First-principles data

Compound, Case, Functional, Remark, Change in entropy from reactants to products at 298 K and 1 bar [J/(mol K)], ZPE contribution to the enthalpy of reaction [kJ mol⁻¹]
the gas-phase reaction Ru(cyclo[CHCHCHCHN])(EtCp) + Si(OH)4 → Ru(OSi(OH)3)(EtCp) + cyclo[CHCHCHCHNH], "second reactant: a molecular model of a silanol, in a model with no Si-H; surface modeled: silica", ωB97X-D3(BJ), "the new group bends back onto the metal, which a surface may not allow", 7.9, 1.8
gas-phase oxidative addition of H₂ to CuI to form CuH₂I, -, ωB97X-D3(BJ), "a species has a lower, rearranged form; the path may end in a higher isomer of the product; a species is a high-lying triplet, not what would really form", -77.6, -1.9
gas-phase oxidative addition of CH₃CH₂I to Ru(dmbd)(CO)₂ to give Ru(C₂H₅)(dmbd)I(CO)₂, "dmbd: 2,3-dimethylbutadiene", ωB97X-D3(BJ), -, -192.3, 6.7
the gas-phase reaction HfI4 + Si(OH)2(OSiH3)2 → Hf(OSi(OH)(OSiH3)2)I3 + HI, second reactant: a molecular model of a geminal silanol; surface modeled: silica, ωB97X-D3(BJ), "the new group bends back onto the metal, which a surface may not allow", -34.3, -10.6
formation of AlF₂ and SiH₃F from AlF₃ and SiH₃ via gas-phase abstraction, -, ωB97X-D3(BJ), -, 9.3, 7.2
formation of WOCl₃ and SiCl₄ from WOCl₄ and SiCl₃ via gas-phase abstraction, -, ωB97X-D3(BJ), -, 8.1, 0.5
gas-phase abstraction WH2Cp2 + OH → WHCp2 + H2O, -, ωB97X-D3(BJ), -, 15.5, 7.5
gas-phase silylation Ru(dmpd)2 + SiH4 → Ru(SiH3)(dmpd) + Hdmpd, "Hdmpd: 2,4-dimethyl-1,3-pentadiene, dmpd: 2,4-dimethylpentadienyl", ωB97X-D3(BJ), -, 106.1, -0.7
gas-phase addition reaction Ir[MeC(NMe)2](CO)₂ + NH₃ → IrH[MeC(NMe)2](NH₂)(CO)₂, "Me-amd: N,N'-dimethylacetamidinate", ωB97X-D3(BJ), -, -164.9, 3.9
bimolecular gas-phase exchange Hf(CH₃O)₄ + Al(CH₃)₃ → Hf(CH₃O)₃(CH₃) + Al(CH₃O)(CH₃)₂, -, ωB97X-D3(BJ), -, 14.6, 1.9
gas-phase proton-transfer reaction WO₂Cl₂ + CH₃OH → WO₂(CH₃O)Cl + HCl, -, ωB97X-D3(BJ), -, -3.5, -10.3
gas-phase reaction Ru(EtCp)(dmpd) + Si(OH)(NH2)3 → Ru(OSi(NH2)3)(EtCp) + Hdmpd, "second reactant: a molecular model of a silanol on nitride; surface modeled: silicon nitride; Hdmpd: 2,4-dimethyl-1,3-pentadiene, dmpd: 2,4-dimethylpentadienyl", ωB97X-D3(BJ), "the new group bends back onto the metal, which a surface may not allow", 35.1, -2.7